rhombohedral Sc3HfPd4 [R-3m, No. 166], Nb at the Hf position (Nb_Hf), 1 in 4
functional: HSE06
D(E) averaged from about 0.4 eV below to about 0.4 eV above E_F: 0.554 states/eV per atom

8H-ZnS [P63mc]
functional: HSE06
theoretical largest spacing between adjacent energy levels near the Fermi level: 3.311 eV
theoretical gap between the highest occupied and lowest unoccupied levels: 3.311 eV
experiment: band gap = 3.83 eV (8H)

tetragonal Ta4AlSi [I422, No. 97], W at the Ta position (W_Ta), 1 in 16
functional: BEEF-vdW
remark: doubtful: it includes the strain energy of another functional's geometry
energy of substitution: 0.6 eV

tetragonal Ti2PdCu2 [P4/nmm, No. 129]
functional: r2SCAN
formation energy per atom: -0.3 eV per atom

rhombohedral Ti2Fe3Ge2 [R3m, No. 160], Os at the Fe position (Os_Fe) (site 2 of 3), 1 in 12
functional: r2SCAN+rVV10
remark: doubtful
D(E) averaged from about 0.4 eV below to about 0.4 eV above E_F: 0.573 states/eV per atom
electron spin polarization in an energy window around E_F: -26.97 %
total magnetic moment per cell: 7.516 μB
largest on-site spin moment: 2.255 μB

MgCu2GeSe4 [I-42m], (100) surface, 5.7 Å film
functional: BEEF-vdW
theoretical minimum direct band gap: 1.954 eV

AgCo2GaF8 [Cmmm]
functional: revPBE0
remark: not the ground state
theoretical largest spacing between adjacent energy levels near the Fermi level: 4.323 eV
theoretical gap between the highest occupied and lowest unoccupied levels: 4.323 eV
largest on-site spin moment: 2.732 μB

tetragonal BaYAg2 [P4/mmm, No. 123]
functional: PBEsol
atomic volume: 27 Å³ per atom

trigonal NiCu5 [P-3m1, No. 164], (11-20) surface, 7.5 Å film
functional: r2SCAN
average nearest-neighbor distance: 2.431 Å
slab thickness between the outermost nuclei: 6.172 Å
separation of the closest pair of atoms: 2.317 Å

Ti2TaCu6 [P6/mmm], (10-10) surface, 12.6 Å film
functional: HISS
electron work function: 4.5 eV

Zn2SeTe [P-4m2], Cl substituting for Se, 1 in 8
functional: r2SCAN
energy of substitution: 1.4 eV

orthorhombic W3Mo5 [Pmm2, No. 25], Nb at the Mo position (Nb_Mo) (site 3 of 5), 1 in 20
functional: HSE06
D(E) averaged from about 0.4 eV below to about 0.4 eV above E_F: 0.382 states/eV per atom

chalcopyrite MgSiAs2
functional: HSE06
elastic stiffness c44: 47.38 GPa
ν_VRH: 0.290
polycrystalline longitudinal elastic wave velocity v_l: 5.534 km/s
v_t (polycrystal): 3.009 km/s
Debye temperature from elastic wave velocities: 349.7 K

tetragonal InGaP2 [P-4m2, No. 115], Si at the P position (Si_P) (next to 4 In), 1 in 12
functional: HSE06
remark: doubtful: it includes the strain energy of another functional's geometry
energy of substitution: 2.0 eV

tetragonal WRuNi2 [I4/mmm, No. 139], (100) surface, 5.4 Å film
functional: WC
D(E) averaged from about 0.2 eV below to about 0.2 eV above E_F: 1.444 states/eV per atom

trigonal Ti3TaGa2N2 [P3m1, No. 156], W at the Ti position (W_Ti) (site 2 of 3), 1 in 12
functional: optB88-vdW
remark: doubtful: it includes the strain energy of another functional's geometry
energy of substitution: 2.3 eV